| crystal | space group | case | functional | remark | result |
|---|---|---|---|---|---|
| Nb2Rh9Zn | P4/mmm | neutral Rh vacancy (site 1 of 4), 48-atom cell | r²SCAN | - | avg. 1NN radial relaxation around the defect (+ outward, − inward) -0.013 Å; largest displacement magnitude among host-lattice atoms 0.024 Å |
| monoclinic CaH2PbO2Br2 | Cm, #8 | - | MACE-MPA-0 (machine-learned potential) | without LO-TO splitting | top zone-centre optical mode 3641 1/cm |
| orthorhombic ordered Mg0.5Zn0.5Se | Pmc2_1, #26 | (010) surface, slab thickness = 7.1 Å | r²SCAN | - | E_vac − E_VBM 6.18 eV |
| orthorhombic ordered Mg0.2Cd0.2Hg0.6Te | Imm2, #44 | (010) surface, slab thickness = 4.6 Å | r²SCAN | - | E_vac − E_VBM 5.45 eV |
| WMo4S4Se6 | - | As substituting for S (site 4 of 4) in a sheet, 25% As | HISS | doubtful: the k-mesh, or the interpolation on it, may be too coarse | computed HOMO-LUMO gap 0.000 eV |
| rhombohedral Na5HCl4 | R-3m, #166 | (11-20) surface, slab thickness = 3.9 Å | GGA-PBEsol | - | computed bandgap 3.29 eV |
| orthorhombic Sr2HfPt4Ge3 | C222, #21 | iridium at the platinum position (Ir(Pt)) (site 1 of 3), 1 of 12 replaced | GGA-PBEsol | - | D(E) averaged from about 0.4 eV below to about 0.4 eV above E_F 0.539 states/eV per atom |
| Pt2AuCu | P63/mmc | (11-20) surface, 4.1 Å film | GGA-PBEsol | - | electron work function 5.13 eV |
| trigonal ordered Cd0.5Hg0.5S0.5Se0.5 | P3m1, #156 | (11-20) surface, slab thickness = 10.6 Å | HSEsol | - | CBM depth below vacuum 4.40 eV |
| Ruddlesden-Popper Ba2ZrO4 | - | - | B3LYP | - | computed maximum gap around the Fermi energy 4.992 eV; computed HOMO-LUMO gap 4.992 eV |
| tetragonal Ir3CuAl4 | P4/mmm, #123 | - | GGA-PBEsol | - | lowest optical phonon frequency at Γ (imaginary shown as negative) 74.88 1/cm |
| rhombohedral Cs4RbCuSb2 | R-3m, #166 | - | GGA-PBEsol | - | computed bandgap 0.68 eV |